Q: What does PBE0-D3(BJ)//ωB97X-D3(BJ) give for the gas-phase abstraction NiCl2 + GeH3 → NiCl + GeH3Cl (remark: the same calculation in ωB97M-V missed its lab check on transition metals' reaction enthalpies)?
A: The reaction enthalpy ΔH_r (298 K) is -45.1 kJ mol⁻¹.

Q: What does PBE0-D3(BJ)//ωB97X-D3(BJ) give for the gas-phase formation of RhBr(CO)2 and HCl from RhCl(CO)2 and HBr by protonolysis (remark: the same calculation in ωB97M-V missed its lab check on transition metals' reaction enthalpies)?
A: The reaction enthalpy ΔH_r (298 K) is -19.1 kJ mol⁻¹.

Task: estimate the r2SCAN-D4//ωB97X-D3(BJ) result for the abstraction reaction SiCl(CH3)3 + CH3 → Si(CH3)3 + CH3Cl in the gas phase.
Answer: reaction enthalpy ΔH_r (298 K) 147.6 kJ mol⁻¹

Q: What does CCSD(T)//ωB97X-D3(BJ) give for the gas-phase formation of Ti(CH3O)Cl3 and CH4 from Ti(CH3)Cl3 and CH3OH by protonolysis (remark: the same calculation in ωB97M-V missed its lab check on transition metals' reaction enthalpies)?
A: The reaction enthalpy ΔH_r (298 K) is -176.3 kJ mol⁻¹.

Task: estimate the PW6B95-D3(BJ)//ωB97X-D3(BJ) result for the gas-phase protolysis Rh(EtCp)(cod) + HCOOH → Rh(HCOO)(cod) + EtCpH (EtCpH: 1-ethylcyclopentadiene, cod: 1,5-cyclooctadiene) (remark: the same calculation in ωB97M-V missed its lab check on transition metals' reaction enthalpies).
Answer: reaction enthalpy ΔH_r (298 K) 72.7 kJ mol⁻¹

Task: estimate the PBE0-D3(BJ)//ωB97X-D3(BJ) result for the reaction of Cu(acac)2 with BCl3 in the gas phase to give Cu(acac)Cl and BCl2OC(CH3)(CHC(CH3)(O)) (acac: acetylacetonate) (remark: not checked against measurements).
Answer: reaction enthalpy ΔH_r (298 K) -80.3 kJ mol⁻¹

Task: estimate the r2SCAN-D4//ωB97X-D3(BJ) result for the reaction of Ni(tmeda)Cl2 with F in the gas phase to form Ni(CH3N(CH3)CH2CHN(CH3)CH3)Cl2 + HF (tmeda: tetramethylethylenediamine) (remark: the same calculation in ωB97M-V missed its lab check on transition metals' reaction enthalpies; spin-contaminated).
Answer: reaction enthalpy ΔH_r (298 K) -227.6 kJ mol⁻¹

Q: What does r2SCAN-D4//ωB97X-D3(BJ) give for the gas-phase abstraction by Cl from Sb(N(CH3)2)3, giving Sb(CH3NCH2)(N(CH3)2)2 + HCl?
A: The reaction enthalpy ΔH_r (298 K) is -69.7 kJ mol⁻¹.

Task: estimate the ωB97M-V//ωB97X-D3(BJ) result for the gas-phase formation of Mo(CH3O)3Cl and HCl from Mo(CH3O)2Cl2 and CH3OH by protonolysis (remark: this method missed its lab check on transition metals' reaction enthalpies).
Answer: reaction enthalpy ΔH_r (298 K) 21.2 kJ mol⁻¹, Gibbs free energy of reaction at 100 °C and 1 bar 31.1 kJ mol⁻¹, Gibbs free energy of reaction at 200 °C and 1 bar 34.2 kJ mol⁻¹, Gibbs free energy of reaction at 300 °C and 1 bar 37.1 kJ mol⁻¹ and Gibbs free energy of reaction at 400 °C and 1 bar 40.1 kJ mol⁻¹

Q: What does PBE0-D3(BJ)//ωB97X-D3(BJ) give for the gas-phase reaction MoH2Cp2 + Si(OCH3)(OSiH3)3 → MoH(OSi(OSiH3)3)Cp2 + CH4 (second reactant: a molecular model of a methoxy group; surface modeled: silica) (remark: not checked against measurements)?
A: The reaction enthalpy ΔH_r (298 K) is -116.9 kJ mol⁻¹.

Task: estimate the r2SCAN-D4//ωB97X-D3(BJ) result for the gas-phase formation of ZrH3F and AlH2F from ZrH2F2 and AlH3 via ligand exchange (remark: not checked against measurements).
Answer: reaction enthalpy ΔH_r (298 K) 57.9 kJ mol⁻¹

Q: What does PBE0-D3(BJ)//ωB97X-D3(BJ) give for the gas-phase silylation reaction SiH2I2 + SiHCl3 → SiH2ISiCl3 + HI (remark: not checked against measurements)?
A: The reaction enthalpy ΔH_r (298 K) is 66.5 kJ mol⁻¹.

Task: estimate the PW6B95-D3(BJ)//ωB97X-D3(BJ) result for the gas-phase protolysis Rh(C2H4)2(acac) + N2H4 → Rh(NH2NH)(C2H4)2 + Hacac (Hacac: acetylacetone (enol), acac: acetylacetonate) (remark: the same calculation in ωB97M-V missed its lab check on transition metals' reaction enthalpies).
Answer: reaction enthalpy ΔH_r (298 K) 90.4 kJ mol⁻¹

Q: What does ωB97M-V//ωB97X-D3(BJ) give for the gas-phase formation of Ta(CH3O)4Cl and CH3OH from Ta(CH3O)5 and HCl by protonolysis (remark: this method missed its lab check on transition metals' reaction enthalpies)?
A: The reaction enthalpy ΔH_r (298 K) is -28.4 kJ mol⁻¹, the Gibbs free energy of reaction at 100 °C and 1 bar is -32.5 kJ mol⁻¹, the Gibbs free energy of reaction at 200 °C and 1 bar is -33.9 kJ mol⁻¹, the Gibbs free energy of reaction at 300 °C and 1 bar is -35.2 kJ mol⁻¹ and the Gibbs free energy of reaction at 400 °C and 1 bar is -36.5 kJ mol⁻¹.

Q: What does ωB97M-V//ωB97X-D3(BJ) give for the gas-phase formation of TiF3I and HI from TiF2I2 and HF by protonolysis (remark: this method missed its lab check on transition metals' reaction enthalpies)?
A: The reaction enthalpy ΔH_r (298 K) is -46.0 kJ mol⁻¹, the Gibbs free energy of reaction at 100 °C and 1 bar is -47.3 kJ mol⁻¹, the Gibbs free energy of reaction at 200 °C and 1 bar is -47.9 kJ mol⁻¹, the Gibbs free energy of reaction at 300 °C and 1 bar is -48.6 kJ mol⁻¹ and the Gibbs free energy of reaction at 400 °C and 1 bar is -49.3 kJ mol⁻¹.

Q: What does ωB97M-V//ωB97X-D3(BJ) give for the gas-phase reaction of InCl3 with (CH3)3CNH2 to form In((CH3)3CNH)Cl2 by proton transfer and HCl elimination?
A: The reaction enthalpy ΔH_r (298 K) is 81.5 kJ mol⁻¹, the Gibbs free energy of reaction at 100 °C and 1 bar is 87.4 kJ mol⁻¹, the Gibbs free energy of reaction at 200 °C and 1 bar is 89.6 kJ mol⁻¹, the Gibbs free energy of reaction at 300 °C and 1 bar is 91.7 kJ mol⁻¹ and the Gibbs free energy of reaction at 400 °C and 1 bar is 93.9 kJ mol⁻¹.